Simulation summary

PdPtAuZn in I4/mmm; hybrid DFT (HSE06) (remark: doubtful: it includes the strain energy of another functional's geometry); ΔH_mix relative to Pd₂AuZn (P4/mmm) and Pt₂AuZn (P4/mmm): -4.949 meV/atom